Calculated properties

| compound | symmetry | method | E_f [eV per atom] |
|---|---|---|---|
| ZrNi2 | Fd-3m | PBEsol | -0.4 |